r²SCAN with half a core hole predicts that an O atom (neighbours Ga at 1.85 Å (which has 4 O), In at 2.09 Å (6 O), In at 2.11 Å (6 O)) in amorphous 2:2:1 indium-gallium-zinc oxide (defect-free, quenched sample 4, 1 eV broadening, energy scale calibrated to ZnO's measured peak) (remark: not checked against measurements; a learned potential made the glass) has a peak cross-section of the O K-edge absorption (1st of 5 peaks) of 1.06 Mb, a peak cross-section of the O K-edge absorption (2nd of 5 peaks) of 1.00 Mb, a peak cross-section of the O K-edge absorption (3rd of 5 peaks) of 1.08 Mb, a peak cross-section of the O K-edge absorption (4th of 5 peaks) of 0.50 Mb and a peak cross-section of the O K-edge absorption (5th of 5 peaks) of 0.42 Mb.
rev-vdW-DF2 gives the (001) surface of PtSi [Pnma] (outer planes as cut: Si/Pt/Pt/Si at depths of 0.0/0.7/1.3/2.0 Å, axes: 5.7 × 3.6 × 6.0 Å) (remark: not checked against measurements) a work function of 4.9 eV. As measured, PtSi (Pnma) has a work function of 5.4 eV (300 K).